Simulation summary

M08-SO gives FeRbO6I in P312 (at a pressure of 5 GPa) an E_onset (α = 10 μm⁻¹) of 6.299 eV, a R at 589 nm of 7.528 %, a real part of the complex refractive index at 589 nm of 1.756, an absorption index k at 589 nm of 0.000, a real part of the complex refractive index at 193 nm of 2.126 and an absorption index k at 193 nm of 0.334.
WC gives SnCu2S2Te in Imm2 (remark: doubtful: it includes the strain energy of another functional's geometry) a heat of formation of -0.26 eV atom⁻¹.
HSE06 predicts that RuCaO4 in I4_1/a (remark: not the ground state) has a magnetization M of 0.33 μB per atom.
HSE06 predicts that GaZnAgS3 in Cm has a cell parameter a of 12.98 angstrom, a unit cell dimension b of 3.817 angstrom, a c lattice constant of 5.686 angstrom, a ρ_calc of 4.444 g/cm3, a mean nearest-neighbor separation of 2.323 angstrom and a cell angle beta (conventional cell) of 115.9 °.